First-principles data

[r2SCAN+rVV10] triclinic Ca4Ag4Bi4Ge4(OH)3Se14Cl (P-1): formation enthalpy = -0.92 eV per atom
[DFT-HSE06] monoclinic Ag3BeAlSi4O12 (Cc): formation enthalpy = -2.28 eV per atom
[r2SCAN+rVV10] MgNiAl6V8O32 (P1): formation enthalpy = -2.61 eV per atom
[DFT-r2SCAN] hexagonal ZnWN2 (P63/mmc): formation enthalpy = -0.41 eV per atom